Calculated properties

gaseous SiHF2I, name: difluoroiodosilane
functional: PBE0-D3(BJ)//ωB97X-D3(BJ)
remark: not checked against measurements
adiabatic EA: 0.59 eV
VDE (anion): 2.52 eV